Formula & Symmetry & System & Theory & Remark & Result \\
\hline
4H-SiC & P63mc & Ti on Si's site next to a vacancy of Si, on the hexagonal site of Si and the quasi-cubic site of Si, net spin 2 μB at charge -2 and 1 μB at charge -3 & HISS & such values missed their lab check & relaxation energy (charge -2, from the geometry of charge -3) 0.47 eV; Huang Rhys factor (charge -2, from the geometry of charge -3) 7.2; effective phonon energy (charge -2, along the -2/-3 configuration coordinate) 59 meV; relaxation energy (charge -3, from the geometry of charge -2) 0.47 eV; Huang Rhys factor (charge -3, from the geometry of charge -2) 7.1; effective phonon energy (charge -3, along the -2/-3 configuration coordinate) 60 meV \\
beta-gallium sesquioxide & - & defect pair of a Ga vacancy and a substitutional Zr impurity at the Ga site, Ga sites: CN = 4 to O, d$_{avg}$ = 1.84 Å, and CN = 4 to O, d$_{avg}$ = 1.84 Å, M = 1 μB (q = -1), 0 μB (q = -2), metastable at q = -1 & DD-r²SCAN & it has rearranged away from the named sites; one charge is never the lowest (negative U); such values missed their lab check & relaxation energy (charge -1, from the geometry of charge -2) 1.36 eV; Huang Rhys factor (charge -1, from the geometry of charge -2) 34; effective phonon energy (charge -1, along the -1/-2 configuration coordinate) 35 meV; relaxation energy (charge -2, from the geometry of charge -1) 1.47 eV; Huang Rhys factor (charge -2, from the geometry of charge -1) 34; effective phonon energy (charge -2, along the -1/-2 configuration coordinate) 38 meV \\
BiSbTe3 & P2/m & interstitial W, an ordered alloy & r²SCAN+rVV10 with HSE06 band edges & an unsure finite-size correction; a lower state may be missing; unreliable, as a larger cell changes the relaxation energy greatly; this method missed its lab check on levels & relaxation energy (electron capture at charge +1) 0.14 eV \\
alpha-quartz SiO2 & P3221 & C on O's site next to a vacancy of O, net spin 1 μB at charge +1 and 2 μB at charge 0 & HSE06 hybrid DFT & the spin is unsure; a lower electronic state was found; such values missed their lab check & relaxation energy (charge +1, from the geometry of charge 0) 2.22 eV; Huang Rhys factor (charge +1, from the geometry of charge 0) 58; effective phonon energy (charge +1, along the +1/0 configuration coordinate) 34 meV; relaxation energy (charge 0, from the geometry of charge +1) 2.84 eV; Huang Rhys factor (charge 0, from the geometry of charge +1) 54; effective phonon energy (charge 0, along the +1/0 configuration coordinate) 49 meV \\
monoclinic hafnium(IV) oxide & P2$_1$/c & defect pair of an O vacancy and a substitutional Sc impurity at the Hf site, O site in a shell of 4 Hf, mean radius 2.20 Å, charge states 0 and -1 with net moments of 1 μB and 0 μB respectively, the 0 state being metastable & HSE06 hybrid DFT & such values missed their lab check & relaxation energy (charge 0, from the geometry of charge -1) 0.99 eV; Huang Rhys factor (charge 0, from the geometry of charge -1) 29; effective phonon energy (charge 0, along the 0/-1 configuration coordinate) 27 meV; relaxation energy (charge -1, from the geometry of charge 0) 0.98 eV; Huang Rhys factor (charge -1, from the geometry of charge 0) 28; effective phonon energy (charge -1, along the 0/-1 configuration coordinate) 28 meV \\
HfZrO$_4$ (hafnium zirconate) & Pc & substitutional S impurity at the O site, O site, 2 Hf + 2 Zr neighbours at a mean 2.19 Å, net moment 1 μB at charge +5 and 0 μB at charge +4, metastable form at charge +4 & HISS & it has rearranged away from the named sites; one charge is never the lowest (negative U); an unsure charge correction; a lower structure may be missing; such values missed their lab check & relaxation energy (charge +5, from the geometry of charge +4) 1.73 eV; relaxation energy (charge +4, from the geometry of charge +5) 2.47 eV \\
cubic gallium monophosphide & - & substitutional Rh impurity at the Ga site, total magnetization (μB): 2 for q = 0, 3 for q = -1, metastable minimum for q = 0 & r2SCAN meta-GGA & such values missed their lab check & relaxation energy (charge 0, from the geometry of charge -1) 0.14 eV; Huang Rhys factor (charge 0, from the geometry of charge -1) 7.0; effective phonon energy (charge 0, along the 0/-1 configuration coordinate) 18 meV; relaxation energy (charge -1, from the geometry of charge 0) 0.15 eV; Huang Rhys factor (charge -1, from the geometry of charge 0) 7.2; effective phonon energy (charge -1, along the 0/-1 configuration coordinate) 19 meV \\
rutile germanium(IV) oxide & - & substitutional Tc impurity at the Ge site, total spin moment of 1 μB in the +2 charge state and 2 μB in the +1 charge state & DD-r²SCAN & such values missed their lab check & relaxation energy (charge +2, from the geometry of charge +1) 0.84 eV; Huang Rhys factor (charge +2, from the geometry of charge +1) 12; effective phonon energy (charge +2, along the +2/+1 configuration coordinate) 64 meV; relaxation energy (charge +1, from the geometry of charge +2) 0.83 eV; Huang Rhys factor (charge +1, from the geometry of charge +2) 11; effective phonon energy (charge +1, along the +2/+1 configuration coordinate) 65 meV \\
wurtzite AlN & P63mc & Re on Al's site, net spin 0 μB at charge 0 and 1 μB at charge -1, in a metastable form at charge -1 & HISS & such values missed their lab check & relaxation energy (charge 0, from the geometry of charge -1) 0.83 eV; Huang Rhys factor (charge 0, from the geometry of charge -1) 14; effective phonon energy (charge 0, along the 0/-1 configuration coordinate) 51 meV; relaxation energy (charge -1, from the geometry of charge 0) 0.76 eV; Huang Rhys factor (charge -1, from the geometry of charge 0) 14; effective phonon energy (charge -1, along the 0/-1 configuration coordinate) 46 meV \\
alpha-Al2O3 & R-3c & Si on Al's site, net spin 1 μB at charge 0 and 0 μB at charge -1, in a metastable form at charge -1 & r2SCAN meta-GGA & one charge is never the lowest (negative U); such values missed their lab check & relaxation energy (charge 0, from the geometry of charge -1) 1.80 eV; Huang Rhys factor (charge 0, from the geometry of charge -1) 25; effective phonon energy (charge 0, along the 0/-1 configuration coordinate) 67 meV; relaxation energy (charge -1, from the geometry of charge 0) 1.49 eV; Huang Rhys factor (charge -1, from the geometry of charge 0) 21; effective phonon energy (charge -1, along the 0/-1 configuration coordinate) 64 meV \\
diamond cubic elemental silicon & Fd-3m & defect pair of a substitutional Pt impurity and a substitutional Al impurity, total spin moment of 1 μB in the 0 charge state and 0 μB in the -1 charge state & r2SCAN meta-GGA & the spin is unsure; such values missed their lab check & relaxation energy (charge 0, from the geometry of charge -1) 0.13 eV; Huang Rhys factor (charge 0, from the geometry of charge -1) 9.3; effective phonon energy (charge 0, along the 0/-1 configuration coordinate) 14 meV; relaxation energy (charge -1, from the geometry of charge 0) 0.14 eV; Huang Rhys factor (charge -1, from the geometry of charge 0) 9.5; effective phonon energy (charge -1, along the 0/-1 configuration coordinate) 15 meV \\
2H-moly disulfide & P6$_3$/mmc & substitutional Ti impurity at the Mo site, total spin moment of 0 μB in the 0 charge state and 1 μB in the -1 charge state & r2SCAN meta-GGA & such values missed their lab check & relaxation energy (charge 0, from the geometry of charge -1) 0.01 eV; Huang Rhys factor (charge 0, from the geometry of charge -1) 0.20; effective phonon energy (charge 0, along the 0/-1 configuration coordinate) 27 meV; relaxation energy (charge -1, from the geometry of charge 0) 0.01 eV; Huang Rhys factor (charge -1, from the geometry of charge 0) 0.20; effective phonon energy (charge -1, along the 0/-1 configuration coordinate) 27 meV \\
beta-trisilicon tetranitride & - & defect pair of a N vacancy and a substitutional C impurity at the Si site, N site in a shell of 3 Si, mean radius 1.74 Å, charge states 0 and -1 with net moments of 1 μB and 0 μB respectively, the 0 state being metastable & DD-r²SCAN & such values missed their lab check & relaxation energy (charge 0, from the geometry of charge -1) 1.23 eV; Huang Rhys factor (charge 0, from the geometry of charge -1) 16; effective phonon energy (charge 0, along the 0/-1 configuration coordinate) 69 meV; relaxation energy (charge -1, from the geometry of charge 0) 1.08 eV; Huang Rhys factor (charge -1, from the geometry of charge 0) 13; effective phonon energy (charge -1, along the 0/-1 configuration coordinate) 76 meV \\
wurtzite GaN & P63mc & In on Ga's site next to interstitial N, net spin 2 μB at charge +1 and 1 μB at charge 0, in a metastable form at charge 0 & r2SCAN meta-GGA & the pair isn't bound at some charges; such values missed their lab check & relaxation energy (charge +1, from the geometry of charge 0) 1.09 eV; Huang Rhys factor (charge +1, from the geometry of charge 0) 31; effective phonon energy (charge +1, along the +1/0 configuration coordinate) 32 meV; relaxation energy (charge 0, from the geometry of charge +1) 0.82 eV; Huang Rhys factor (charge 0, from the geometry of charge +1) 19; effective phonon energy (charge 0, along the +1/0 configuration coordinate) 39 meV \\
ZrSiO$_4$ (zirconium(IV) silicate) & I4$_1$/amd & substitutional Al impurity at the Si site, total spin moment of 2 μB in the +1 charge state and 1 μB in the 0 charge state & DD-r²SCAN & the same atoms are lower as another defect; from an extrapolated curve; such values missed their lab check & relaxation energy (charge +1, from the geometry of charge 0) 1.24 eV; Huang Rhys factor (charge +1, from the geometry of charge 0) 29 \\
c-diindium trioxide & - & defect pair of a H interstitial and a substitutional N impurity at the O site, total magnetization (μB): 1 for q = +3, 0 for q = +2, metastable minimum for q = +3 & r2SCAN meta-GGA & it has rearranged away from the named sites; one charge is never the lowest (negative U); the pair isn't bound at some charges; one charge would lose its carrier to a band; from an extrapolated curve; such values missed their lab check & relaxation energy (charge +3, from the geometry of charge +2) 0.96 eV \\
C & Fd-3m & Ag on C's site, net spin 2 μB at charge +1 and 3 μB at charge 0 & DD-r²SCAN & the spin is unsure; such values missed their lab check & relaxation energy (charge +1, from the geometry of charge 0) 0.16 eV; Huang Rhys factor (charge +1, from the geometry of charge 0) 4.5; effective phonon energy (charge +1, along the +1/0 configuration coordinate) 37 meV; relaxation energy (charge 0, from the geometry of charge +1) 0.15 eV; Huang Rhys factor (charge 0, from the geometry of charge +1) 4.4; effective phonon energy (charge 0, along the +1/0 configuration coordinate) 34 meV \\
diamond-cubic germanium & - & defect pair of a substitutional N impurity and a substitutional Al impurity, total spin moment of 0 μB in the 0 charge state and 1 μB in the -1 charge state & HSE06 hybrid DFT & one charge is never the lowest (negative U); from an extrapolated curve; such values missed their lab check & relaxation energy (charge -1, from the geometry of charge 0) 0.27 eV; Huang Rhys factor (charge -1, from the geometry of charge 0) 24 \\
rhombohedral lanthanum aluminium oxide & - & substitutional Mn impurity at the Al site, total spin moment of 3 μB in the +1 charge state and 4 μB in the 0 charge state & HSE06 hybrid DFT & such values missed their lab check & relaxation energy (charge +1, from the geometry of charge 0) 1.33 eV; Huang Rhys factor (charge +1, from the geometry of charge 0) 36; effective phonon energy (charge +1, along the +1/0 configuration coordinate) 32 meV; relaxation energy (charge 0, from the geometry of charge +1) 1.45 eV; Huang Rhys factor (charge 0, from the geometry of charge +1) 40; effective phonon energy (charge 0, along the +1/0 configuration coordinate) 32 meV \\
zinc-blende gallium monoarsenide & - & substitutional F impurity at the As site, total spin moment of 1 μB in the +1 charge state and 0 μB in the 0 charge state & HISS & one charge is never the lowest (negative U); it has rearranged away from the named sites; from an extrapolated curve; such values missed their lab check & relaxation energy (charge +1, from the geometry of charge 0) 0.99 eV \\
rock-salt magnesium monoxide & - & substitutional C impurity at the O site, total spin moment of 1 μB in the +5 charge state and 0 μB in the +4 charge state & HSE06 hybrid DFT & it has rearranged away from the named sites; one charge is never the lowest (negative U); an unsure charge correction; such values missed their lab check & relaxation energy (charge +5, from the geometry of charge +4) 1.65 eV; Huang Rhys factor (charge +5, from the geometry of charge +4) 21; effective phonon energy (charge +5, along the +5/+4 configuration coordinate) 75 meV; relaxation energy (charge +4, from the geometry of charge +5) 1.75 eV; Huang Rhys factor (charge +4, from the geometry of charge +5) 22; effective phonon energy (charge +4, along the +5/+4 configuration coordinate) 79 meV \\
rutile tin(IV) oxide & P4$_2$/mnm & substitutional C impurity at the O site, total spin moment of 0 μB in the +6 charge state and 1 μB in the +5 charge state & r2SCAN meta-GGA & it has rearranged away from the named sites; the same atoms are lower as another defect; one charge is never the lowest (negative U); an unsure charge correction; from an extrapolated curve; such values missed their lab check & relaxation energy (charge +5, from the geometry of charge +6) 0.58 eV; Huang Rhys factor (charge +5, from the geometry of charge +6) 21 \\
zincite (zinc monoxide) & - & defect pair of a H interstitial and a substitutional N impurity at the O site, total magnetization (μB): 1 for q = +1, 0 for q = 0, metastable minimum for q = +1 & HSE06 hybrid DFT & from an extrapolated curve; such values missed their lab check & relaxation energy (charge +1, from the geometry of charge 0) 0.59 eV; Huang Rhys factor (charge +1, from the geometry of charge 0) 23 \\
A-lanthanum sesquioxide & - & substitutional Bi impurity at the La site, total magnetization (μB): 0 for q = 0, 1 for q = -1, metastable minimum for q = 0 & DD-r²SCAN & one charge is never the lowest (negative U); from an extrapolated curve; such values missed their lab check & relaxation energy (charge -1, from the geometry of charge 0) 1.65 eV; Huang Rhys factor (charge -1, from the geometry of charge 0) 66 \\